Calculated properties

Within RPBE, ordered Ta₀.₅Nb₀.₅C (P-6m2) is found to have an electronic density of states near the Fermi level (within about 0.2 eV) of 0.837 states/eV per atom. Within GGA-PBEsol, TaWMoN₃ (P3m1) is found to have an electronic density of states near the Fermi level (within about 0.2 eV) of 0.497 states/eV per atom. Within DFT-LDA, LaTi2S4I (P4/mmm) (on the lattice of YTi2S4I) is found to have an electronic density of states near the Fermi level (within about 0.2 eV) of 0.490 states/eV per atom. Within GGA-PBE, Ba₂BiNbO₆ (P4/mmm) (at 4.5 GPa) is found to have an electronic density of states near the Fermi level (within about 0.2 eV) of 0.129 states/eV per atom. CoCu3 (R-3m) (-1.5% biaxial strain in the (11-20) plane) was studied in vdW-DF2, where its electronic density of states near the Fermi level (within about 0.2 eV) equals 0.631 states/eV per atom, its mean Fermi speed equals 4.554 10⁵ m/s, its spin polarization near the Fermi level equals -51.18 %, its largest atomic spin magnetic moment equals 1.686 μB, its energy relative to the unstrained structure equals 3.584 meV/atom and its average of the two in-plane principal stresses (tension taken as positive) equals -3.185 GPa. In₂SbBr (P-6m2) (at 1.5 GPa) was studied in DFT-LDA, where its electronic density of states near the Fermi level (within about 0.2 eV) equals 0.333 states/eV per atom. Within GGA-PBE, TaNbN2 (Imm2) (-1% biaxial strain in the (100) plane) is found to have an electronic density of states near the Fermi level (within about 0.2 eV) of 0.073 states/eV per atom. Within GGA-PBEsol, a two-dimensional structure of SbVN₂Cl₂ is found to have an electronic density of states near the Fermi level (within about 0.2 eV) of 0.372 states/eV per atom.